When the thermal ALD cycle Ru(dmbd)(CO)3 / purge / N2O / purge for Ru on Ru(0001) (doses: 10 Pa for 2 s then 100 Pa for 10 s, with 5 s purges, dmbd: 2,3-dimethylbutadiene) is calculated with a mean-field microkinetic model on rev-vdW-DF2 (worse than guessing on published processes) (remark: this model missed its lab check; the model has no sink for the precursor's carbon, so any that stays limits growth; self-limited growth, with solid C favoured), the net Ru growth per cycle (300 °C) is 3.2 atoms/nm².